DFT results

Q: What does HSEsol give for Cu4ZnHgSi2Se8 (space group C2)?
A: The computed bandgap is 1.30 eV.

Q: What does PBE give for the (11-20) surface of wurtzite InSb (space group P63mc) (7.0 Å film)?
A: The conduction band minimum below the vacuum level is 4.16 eV.
In experiments on InSb (cubic, F-43m), the electron affinity is 4.59 eV.

Q: What does SevenNet-0 (machine-learned potential) give for neutral antisite cadmium on the aluminum sublattice in Al<sub>3</sub>GaCdZnO<sub>8</sub> (space group R3m) (28-site supercell, all Δμ = 0 relative to the elemental phases)?
A: The formation energy is 6.97 eV.

Q: What does LDA give for yttrium aluminum germanide (YAlGe) (space group Cmcm)?
A: The electronic DOS in a window of about ±0.2 eV centered on the Fermi energy is 0.278 states/eV per atom.

Q: What does RPBE+D3 give for a (100) film of Ga2O3 (about 12 Å thick, with Al for the outermost Ga)?
A: The conduction band minimum below the vacuum level is 4.16 eV.

Task: estimate the PBE result for scandium tantalum oxide (Sc<sub>3</sub>TaO<sub>7</sub>) (space group C222<sub>1</sub>).
Answer: mean atomic volume 12.0 A^3/atom

Q: What does PBE give for the (11-20) surface of zirconium molybdenum nitride (ZrMoN<sub>2</sub>) (space group P-6m2) (9.0 Å thick layer)?
A: The E<sub>vac</sub> − E<sub>F</sub> is 3.71 eV.

Task: estimate the PBE+D3(BJ) result for S substituting for Cl in Ti2N2ClBr (space group R3m) (1 in 4) (remark: doubtful).
Answer: total spin moment m<sub>s</sub> of the cell 0.127 μ_B and maximum site-projected spin moment 0.025 μ_B

Q: What does PW91 give for the (110) surface of Ta<sub>2</sub>NbRu<sub>3</sub> intermetallic (space group P4/mmm) (8.7 Å thick layer)?
A: The E<sub>vac</sub> − E<sub>F</sub> is 4.27 eV.

Task: estimate the PET-OMat-S (machine-learned potential) result for a neutral Cl vacancy (3-fold site) in cotunnite (PbCl2) (space group Pnma) (24-atom cell, Cl-rich).
Answer: formation energy 3.12 eV

Q: What does PBEsol give for the (110) surface of CoAl<sub>7</sub> intermetallic (space group P2/m) (7.2 Å thick layer)?
A: The E<sub>vac</sub> − E<sub>F</sub> is 4.08 eV.

Q: What does PBEsol give for a silicon-for-phosphorus substitution (next to 4 Al) in Al<sub>2</sub>InP<sub>2</sub>As (space group P3m1) (substitution level 1/8)?
A: The lattice parameter along the a axis is 3.997 Å, the lattice parameter c is 9.968 Å, the mean dopant–neighbour distance over the 4 closest atoms is 2.418 Å and the relative change in volume per atom is 0.712 %.

Task: estimate the PBEsol result for the (110) surface of aluminum nitride (AlN) (space group Fm-3m) (8.6 Å thick layer).
Answer: ionisation energy 4.60 eV
When AlN (P63mc) is measured, the ionisation energy is 9.5 eV (air-exposed epitaxial film, unchanged after sputter and anneal, synchrotron ARUPS).

Q: What does PBEsol give for the (0001) surface of A-type Sc<sub>2</sub>O<sub>3</sub> (5.5 Å thick layer)?
A: The conduction band minimum below the vacuum level is 3.15 eV.

Task: estimate the PBEsol result for the (100) surface of lead tin sulfide (PbSnS<sub>2</sub>) (space group C2/m) (14.4 Å thick layer).
Answer: average distance from each atom to its closest neighbor 2.760 Å, vertical distance between the film's topmost and bottommost nuclei 12.22 Å and min. internuclear distance 2.632 Å

Task: estimate the PET-OMat-S (machine-learned potential) result for the (110) surface of TaTiRu<sub>2</sub> intermetallic (space group P4/mmm) (8.8 Å thick layer).
Answer: specific surface energy 2.23 J m-2